Computed values

DFT-r2SCAN gives an O vacancy neighboring O-site C in β-Ga$_2$O$_3$ (space group C2/m) (O sites: CN = 3 to Ga, d$_{avg}$ = 1.91 Å, and CN = 4 to Ga, d$_{avg}$ = 2.01 Å, M = 1 μB (q = +1), 0 μB (q = 0), metastable at q = 0) (remark: one charge is never the lowest (negative U); a lower electronic state was found; the host also self-traps holes; such energies were too low in their lab check) a vertical emission energy for radiative hole capture at charge state 0 of 1.47 eV.
HSE06//r2SCAN+rVV10 predicts that α-quartz SiO2(10-10) with 7.6 vicinal silanols per nm², after adsorbing 3.1 HF per nm² (surface unit cell of 1.31 nm²) has a vacuum-level shift ΔE$_{vac}$ from the unmodified surface, with the slab-interior potential as reference of -0.32 eV.
r2SCAN+rVV10 with HSE06 band edges gives interstitial Pt in BiSbTe3 (space group P2/m) (an ordered alloy, in the growth that favours it most, with chemical potentials relative to the elements of -1.14 eV for Pt) (remark: an unsure finite-size correction; a lower state may be missing; not checked against measurements) a defect formation energy at the valence band maximum (q = +2) of 1.88 eV, a defect formation energy at the valence band maximum (q = 0) of 1.71 eV and a formation energy (E$_F$ = E$_g$/2) of 1.71 eV.
RPBE//r2SCAN+rVV10 predicts that the reaction 1/2 S2(g) → S(surface) on initially unpassivated rhodium (100) surface with sulfur adsorbed to an areal density of 10.5 atoms/nm² (surface unit cell of 1.15 nm²) (remark: r2SCAN+rVV10 missed its lab check; a rebuilt layer, which a real surface needn't reach; r2SCAN+rVV10's magnetism here may be an artefact) has an avg. reaction energy, zero to current coverage of -2.08 eV and an average reaction energy from 7.0 per nm² to this coverage of -0.41 eV.
RPBE//rev-vdW-DF2 gives SiCl$_3$F adsorbed on a Si-terminated ZrSi$_2$(021) slab (axes c < a < b) (remark: the same calculation in rev-vdW-DF2 missed its lab check) an adsorption energy E$_{ads}$ (negative = bound) of 0.21 eV and a formation energy (gas-phase reference states: HF, SiH$_4$, HCl, H$_2$) of -3.01 eV.
r2SCAN ΔSCF on HSE06+D3(BJ) geometries gives a W atom (bonded to 5 Se at 2.49 to 2.53 Å and 2 W at 3.09 to 3.11 Å; 2.5 Å from the defect's centre; 3.1 Å into the monolayer WSe2 from the other interface) at a Se vacancy (charge 0; 1.6 Å into the monolayer WSe2 from the interface) in a stack of amorphous HfO2 on monolayer WSe2 (remark: atoms' shifts narrowly missed their lab check; one small model of the interface) a chemical shift of the W 4f line relative to its mean in defect-free monolayer WSe$_2$ of 0.08 eV.
PBEsol + non-self-consistent spin-orbit coupling on rescaled r2SCAN geometries gives a free-standing 0.96 nm diameter [100] nanowire of AuAl2 (space group Fm-3m) (24 atoms per repeat, as Al16Au8) a g(E$_F$), electronic density of states per atom at the Fermi level of 0.253 states/(eV atom).
RPBE//rev-vdW-DF2 gives the reaction Ti(N(CH3)2)3(Cp)* → Ti(cyclo[CCHCHCHCH])(N(CH3)2)3* + H* on Si-terminated C54-TiSi2(111) precovered with 2.8 (Cp) per nm² (1.82 nm² surface supercell) (remark: the reactant is unbound in this method, so this means little) a reaction barrier measured from the adsorbed reactant of 3.07 eV.
r2SCAN-D4//rev-vdW-DF2 gives solid Hf(C7H13N2)2(NEt2)2 (C7H13N2 has SMILES CN=C(C)C=C(C)[N-]C) (molecular solid, space group: P21/c, formula units per primitive cell: 4, packing: hypothetical, from the Zr analog) (remark: the same calculation in rev-vdW-DF2 missed its lab check on differences between like compounds) a vibrationless sublimation energy Δ$_{sub}$E at 0 K of 129.8 kJ mol⁻¹, a ΔH$_{sub}$(298 K) estimated as ΔE$_{static}$ − 2RT of 124.9 kJ mol⁻¹ and a van der Waals (D4) contribution to the static-lattice sublimation energy of 91.1 kJ mol⁻¹.
DFT-HSE06 gives O-site N neighboring Y-site Al in cubic Y$_2$O$_3$ (space group Ia-3) (charge +2, spin 1/2, on the Y site with 6 O at a mean 2.28 Å, about C1 symmetry, nucleus: O with 3 Y at 2.18 to 2.20 Å, 2.99 Å from the atom with the most spin) a ¹⁷O principal hyperfine coupling constant (smallest in magnitude) of -3.01 MHz, an intermediate-magnitude principal value of the ¹⁷O hyperfine tensor of -3.07 MHz, a largest-magnitude principal value of the ¹⁷O hyperfine tensor of -13.6 MHz and a core spin-polarisation contribution to A$_{iso}$(¹⁷O) of 2.74 MHz.
HSE06 on r2SCAN geometries gives an O atom (bonded to 1 In and 2 Ga; 3.17 Å from the defect) at an O vacancy (charge 0; the missing O was bonded to 1 In and 2 Ga; nearest metals Ga at 1.6 Å, In at 1.7 Å, Ga at 1.9 Å, Ga at 3.0 Å and Ga at 3.4 Å) in amorphous indium gallium oxide with an atomic In:Ga ratio of 1:2 (remark: such values missed their lab check; a learned potential made the glass) a ¹⁷O C_Q of 6.46 MHz.
RPBE//rev-vdW-DF2 gives C$_2$H$_4$/Ir(100) (1.19 nm² surface supercell) an average adsorption energy per adsorbate at a coverage of 5.9 nm⁻² (negative if bound) of -0.46 eV and an average adsorption energy per adsorbate at a coverage of 6.7 nm⁻² (negative if bound) of -0.33 eV.